ωB97M-V/C-PCM//B3LYP-D4 run on the aqueous oxidation of the Si-Si bond of SiH2(OH)-SiH3 (a cluster model of silicon) by H2O2, 3 further explicit waters, etchant at 1 mol/L, multistep oxidation (remark: this method missed its lab check) finished: Gibbs free energy of activation ΔG‡ at 25 °C for the greatest climb from the reactants or any previously reached minimum = 86.1 kJ mol⁻¹, log10 of the Eyring rate constant per bond (s⁻¹) at 25 °C and 1 M etchant = -2.3